formula & case & theory & remark & (+1/0) charge transition level above the VBM of 4H-SiC [eV] \\
\hline
a C dangling bond (backed by three Si, a C adatom over a second-layer C) with added H near the interface of nitrided SiO2 on the polar faces of 4H-SiC & 0.4 Å into the amorphous SiO2 from interface 1, the Si face, (0001), of 4H-SiC against nitrided SiO2 & HISS & one site in one model; a lower structure may be missing; the defect moves or rebonds away from this site; the same calculation in HSE06 missed its lab check & 0.60 \\